Simulation summary

| Crystal | Symmetry | System | Functional | Remark | ΔE_B(Ti 2p) relative to the perfect crystal [eV] | Final-state contribution to the Ti 2p core-level shift relative to the perfect crystal [eV] |
|---|---|---|---|---|---|---|
| rutile TiO2 | P42/mnm | Pt on Ti's site, charge -2, atom: Ti with 6 O at 1.89 to 2.00 Å, 3.6 Å from the defect | r2SCAN ΔSCF | such values missed their lab check, which had only other elements; the ground state's spin is unsure; less sure, as charge may have moved towards the hole | -1.68 | -1.12 |